DFT results

Ta₃Au₂ in I4/mmm, #139, (112) facet | r2SCAN+rVV10 | surface formation energy: 2.50 J m⁻²
NbV₃O₁₀ in P2₁, #4, (001) facet | DFT (r2SCAN) | surface formation energy: 0.43 J m⁻²